{"formula": "amorphous HfO2 with 6.7 F per nm²", "case": "reaction [C6H7N]* + HfCl4 → [C6H7N]·HfCl4 at a full inhibitor layer of aniline (bound by aniline → aniline*; 3.3 per nm²), 1.19 nm² cell, gas at 10 Pa", "xc": "transition-state theory on r2SCAN+rVV10", "remark": "not checked against measurements; an unconfirmed saddle; one patch of a glass that a learned potential made; the slab has a lower form; with estimated vibrations", "log10 of the net rate per site in s⁻¹ at 150 °C, ignoring competing reactions": -4.4, "log10 of the net rate per site in s⁻¹ at 250 °C, ignoring competing reactions": -2.7, "log10 of the net rate per site in s⁻¹ at 350 °C, ignoring competing reactions": -2.1}